Simulation summary

| formula | space group | method | shear modulus μ [GPa] | E-modulus [GPa] |
|---|---|---|---|---|
| YInAs2 | P3m1 | r2SCAN meta-GGA | 26 | 68 |